Simulation summary

## TiSiO$_{4}$ (space group F-43m), 5 GPa
rigid-ion Morse (force field) results
remark: without LO-TO splitting
highest phonon wavenumber at q = 0 (without LO–TO splitting): 1128 cm⁻¹